{"compound": "reduced-density amorphous InGaZnO4 (ρ = 5.53 g cm⁻³)", "system": "In atom (neighbours O at 2.06, 2.19, 2.27 and 2.30 Å; nearest metal In at 3.19 Å; 2.27 Å from the defect) with the most spin in its sphere at an O vacancy (charge +1; the missing O was bonded to 1 In, 1 Ga and 1 Zn; nearest metals In at 2.3 Å, Zn at 2.3 Å, Ga at 2.6 Å, Zn at 3.2 Å and Zn at 3.4 Å)", "method": "HSE06 on r2SCAN geometries", "remark": "not checked against measurements; a learned potential made the glass; it may ionize in a larger cell; this method's Ga and In couplings were 30 to 70% too small in two measured radicals; the isotropic part lacks core polarization", "isotropic ¹¹⁵In hyperfine coupling [MHz]": 5722, "principal ¹¹⁵In hyperfine value (smallest in size) [MHz]": 5636, "principal ¹¹⁵In hyperfine value (middle in size) [MHz]": 5643, "principal ¹¹⁵In hyperfine value (largest in size) [MHz]": 5888}